At the optB88-vdW level, cubic TlAcTe₂ (Fm3̄m, No. 225) shows a formation energy of -1.11 eV per atom. At the r2SCAN level, tetragonal Mg₅Ir₂Pt (P4/mmm, No. 123) shows a formation energy of -0.45 eV per atom. According to r2SCAN+U, orthorhombic Cs₂FeO(PO₄) (Ama2, No. 40) has a formation energy of -2.27 eV per atom. At the r2SCAN+U level, rhombohedral KPdCrF₆ (R3, No. 146) shows a formation energy of -2.51 eV per atom. According to r2SCAN, tetragonal NaCuS (P4/nmm, No. 129) has a formation energy of -0.76 eV per atom. According to r2SCAN+rVV10, epsilon-FeSi (P213) has a formation energy of -0.30 eV per atom. In the lab, it shows a formation enthalpy of -78.659 kJ/mol (298 K). According to r2SCAN, cubic Na₃TaTe₄ (P4̄3m, No. 215) has a formation energy of -0.76 eV per atom. At the r2SCAN+U+rVV10 level, rhombohedral AlMoCl₆ (R3̄, No. 148) shows a formation energy of -1.53 eV per atom. At the PBE level, rhombohedral YNb₄N₅ (R3̄m, No. 166) shows a formation energy of -1.20 eV per atom. According to r2SCAN+rVV10, monoclinic GeAs has a formation energy of -0.06 eV per atom. According to r2SCAN, Nb2Ni3Be12Ga2 (R-3m) has a formation energy of -0.28 eV per atom. At the r2SCAN+rVV10 level, monoclinic GdS₂ (P2₁/c, No. 14) shows a formation energy of -2.02 eV per atom. At the r2SCAN+rVV10 level, AuInTe2 (P42/mbc) shows a formation energy of -0.21 eV per atom. According to r2SCAN, monoclinic Li₂CuCl₄ (C2/m, No. 12) has a formation energy of -1.50 eV per atom. At the r2SCAN level, NaCoP (P4/nmm) shows a formation energy of -0.49 eV per atom. At the r2SCAN level, NaBa2Cd6 (I41/amd) shows a formation energy of -0.27 eV per atom. According to PBEsol, tetragonal NbMo₂O₆ (P4₂/mnm, No. 136) has a formation energy of -2.17 eV per atom. According to r2SCAN+U, hexagonal RbFe₂F₇ (P6̄2m, No. 189) has a formation energy of -2.39 eV per atom. At the PBE level, Y2(CN2)3 (C2/m) shows a formation energy of -0.79 eV per atom. According to r2SCAN+U, triclinic Cs₃Fe₂W₉O₃₀ (P1, No. 1) has a formation energy of -2.19 eV per atom. According to r2SCAN, tetragonal KCO₂F (P4̄2₁m, No. 113) has a formation energy of -1.95 eV per atom. According to PBE, monoclinic SiB₂O₅ (Cc, No. 9) has a formation energy of -2.51 eV per atom. According to r2SCAN, C14 Laves phase NbFe2 (P63/mmc) has a formation energy of -0.02 eV per atom. As measured, NbFe2 (P63/mmc) has a formation enthalpy of -0.212 eV/atom (C14). At the r2SCAN level, LiCaAu (F-43m) shows a formation energy of -0.48 eV per atom. According to PBE, vacancy-ordered double perovskite Cs2RuCl6 (Fm-3m) has a formation energy of -1.31 eV per atom. At the r2SCAN level, orthorhombic K₄MgFeSe₄ (I222, No. 23) shows a formation energy of -1.24 eV per atom. At the r2SCAN level, YZrCu2In (P42/mnm) shows a formation energy of -0.36 eV per atom. At the PBE level, IrPS (Pmn21) shows a formation energy of -0.72 eV per atom. At the r2SCAN level, tetragonal Y₃BC₃ (P4/mmm, No. 123) shows a formation energy of -0.57 eV per atom. According to r2SCAN, monoclinic ordered TbSe₀.₅S₁.₅ (Cc, No. 9) has a formation energy of -1.94 eV per atom. According to r2SCAN+rVV10, Mg2ZrBr6 (P21/m) has a formation energy of -1.63 eV per atom. At the r2SCAN level, orthorhombic MgTiF₆ (Imma, No. 74) shows a formation energy of -3.68 eV per atom.